## α-Al2O3 (R-3c), vacancy of O next to interstitial H, charge -3, atom: Al with 1 H at 1.66 Å, 3 O at 2.00 to 2.59 Å and 4 Al at 2.50 to 2.59 Å, 1.1 Å from the defect
r²SCAN ΔSCF results
remark: such values missed their lab check, which had only other elements
core-level Al 2p binding-energy shift (relative to the perfect crystal): -4.10 eV
initial-state part of the Al 2p shift (relative to the perfect crystal): -3.18 eV
final-state (screening) part of the Al 2p shift (relative to the perfect crystal): -0.92 eV

## AlN, O interstitial, charge 0, atom: Al with 1 O at 1.73 Å and 3 N at 1.86 to 1.88 Å, 1.7 Å from the defect
HSE06 ΔSCF on r²SCAN geometries results
remark: such values missed their lab check, which had only other elements
core-level Al 2p binding-energy shift (relative to the perfect crystal): 0.07 eV